First-principles data

formula; symmetry; system; functional; remark; result
tetragonal Ge1 Hf3 O8; I-42m, no. 121; H_{i}, at the allowed chemical potentials that minimize its formation energy; r2SCAN with HSE06 band edges; further charges may be stable; defect formation energy with E_F halfway between the VBM and CBM 1.51 eV
monoclinic ordered Hf0.5Zr0.5O2; Pc, no. 7; Sc_{Hf}–Ga_{Hf} complex, compositionally ordered alloy; HSE06; "Ga_Hf–Sc_Hf(-4) can rearrange into a lower defect; some electrons of Ga_Hf–Sc_Hf(-4) may be the host's own; the host may rearrange around Ga_Hf–Sc_Hf(-4)"; net spin moment at charge -4 0 μB
rock-salt NaCl; Fm-3m; (110) surface, ending in half a plane of NaCl over NaCl; r2SCAN; -; "outward shift δz of outer Na atoms with respect to mid-slab -0.19 Å; outward shift δz of outer Cl atoms with respect to mid-slab -0.03 Å"
4H-SiC; P6_3mc, no. 186; H_{i}–C_{i} complex; HSE06; -; "binding energy for (C_{i}-H_{i})^{+} formed from C_{i}^{0} + H_{i}^{+} (positive = bound) 2.64 eV; binding energy for (C_{i}-H_{i})^{0} formed from C_{i}^{+} + H_{i}^{-} (positive = bound) 3.26 eV; binding energy for (C_{i}-H_{i})^{-} formed from C_{i}^{0} + H_{i}^{-} (positive = bound) 2.17 eV"
Sm3TlC; Pm-3m; (111) surface, ending in C over Sm3Tl; r2SCAN; -; workfunction 3.02 eV
BaCu8P4; I4/m; (350) surface, ending in BaCu2 (out of BaCu4) over 2 P (out of Cu2P2), 2 Cu (out of Cu2P2), BaCu2 (out of BaCu4) and Cu2P2; r2SCAN; -; workfunction 3.15 eV
rock-salt RbF(100) surface; Fm-3m, no. 225; terminated by RbF over RbF; r2SCAN; -; surface energy per unit area 0.19 J/m^2
orthorhombic Mg1 O6 Ta2; Pbcn, no. 60; Li_{Mg}; r2SCAN with HSE06 band edges; further charges may be stable; "acceptor ionization energy (0/-) 0.89 eV; acceptor level (0/-) below E_c 4.87 eV"
BiMnO(AsO4); P-1; (010) surface, ending in half a plane of O over half a plane of Bi, half a plane of Bi, half a plane of O and O, from the bulk band edges; HSE06; -; EA 1.61 eV
trigonal O8 W2 Zr1; P-3m1, no. 164; -; r2SCAN+rVV10; -; "energy of exfoliation 34.0 meV Å⁻²; exfoliation energy 95 meV/atom; monolayer ionization energy 9.32 eV"
CsNO2; P3121; interstitial Li, in equilibrium with the phases into which the crystal would decompose; r2SCAN with HSE06 band edges; -; "charge-state +1 formation energy (E_F at the VB maximum) -1.28 eV; charge-state 0 formation energy (E_F at the VB maximum) 1.58 eV"
CuAl2-type Zr2Ni(211) surface; -; terminated by Ni over Zr; r2SCAN; -; surface energy per unit area 1.86 J/m^2
tetragonal Ag2 Ge1 Te4 Zn1(110) surface; I-4, no. 82; terminated by Te over AgZn, from the bulk band edges; r2SCAN+rVV10; -; EA 5.16 eV
Mg3ZnO4; P4/mmm; (110) surface, ending in Mg3ZnO4 over Mg3ZnO4, from the bulk band edges; HSE06; -; EA 0.96 eV
Nb6SbTe; Pm-3; (111) surface, ending in half a plane of Sb over 3 Nb; r2SCAN; -; workfunction 3.78 eV
Ag2CdSiTe4; I-42m; -; r2SCAN+rVV10; -; V/N 31.0 A^3/atom
monoclinic ZnSiO3 pyroxene; -; Li_{Zn}, 4e site (0, 0.77, 0.25); HSE06; further charges may be stable; "acceptor ionization energy (0/-) 0.83 eV; acceptor level (0/-) below E_c 4.72 eV"
tetragonal Ag3 Au1 Y4(100) surface; P4/mmm, no. 123; terminated by half a layer of Y over Ag3Au; r2SCAN; -; surface energy per unit area 1.43 J/m^2
CeCd; P4/mmm; (001) surface, ending in Ce over Cd; r2SCAN; -; workfunction 3.00 eV
monoclinic F4 In1 V1(100) surface; C2/c, no. 15; terminated by half a layer of In over F; r2SCAN+U; -; surface energy per unit area 0.16 J/m^2
Ba3Te2O9; P63/mmc; Sb on Te's site; r2SCAN with HSE06 band edges; further charges may be stable; "acceptor ionization energy (0/-) 1.31 eV; acceptor level (0/-) below E_c 3.18 eV"
monoclinic HfO2; -; Li_{i}–Sc_{Hf} complex; HSE06; "some electrons of Sc_Hf–Li_i(-1) may be the host's own; shallow levels aren't counted"; minimum stable charge -1 e
orthorhombic Ba2 N8 Si5; Pmn2_1, no. 31; Si_{i}; r2SCAN with HSE06 band edges; further charges may be stable; "unpaired electron count at charge +4 0.00; unpaired electron count at charge +2 0.00; unpaired electron count at charge +1 1; unpaired electron count at charge 0 0.00"
cubic Mg1 O1; Fm-3m, no. 225; In_{i} migration, rock-salt, +1 charge state; HSE06; -; migration barrier in all three dimensions 1.16 eV
monoclinic Cu1 In1 S1 Se1(11-1) surface; Cc, no. 9; terminated by Cu over Se, from the bulk band edges; r2SCAN; -; EA 4.91 eV
cubic Ag8 Ca3; Im-3m, no. 229; neutral V_{Ca}, Ca-rich limit; r2SCAN; -; "defect formation energy without geometry optimisation 2.01 eV; change in total magnetization 0.0 μB"
YV0.5P0.5O4; I41/amd; random alloy; r2SCAN; -; V/N 12.6 A^3/atom
Cu2OsBr6; R-3; -; r2SCAN+rVV10; -; absolute local spin moment on Os including SOC 0.87 μB
triclinic C7H5LaO7S(010) surface; P-1, no. 2; terminated by O over 2 H, from the bulk band edges; r2SCAN+rVV10; -; VBM depth below vacuum 6.73 eV
δ-SrSiO3; -; neutral V_{O}, Wyckoff 2i, x = 0.23, y = 0.89, z = 0.62, oxygen-rich growth; r2SCAN; -; defect formation energy 5.96 eV
monoclinic ordered SrSe0.25S0.75; C2/m, no. 12; F_{S}, on the 4i (0.25, 0, 0.75) site; r2SCAN+rVV10 with HSE06 band edges; -; "donor level (+/0) above E_v 3.14 eV; donor ionization energy (+/0) 0.14 eV"
tetragonal Bi1 O1 S1(101) surface; I4/mmm, no. 139; terminated by Bi over O, from the bulk band edges; HSE06; -; EA 3.30 eV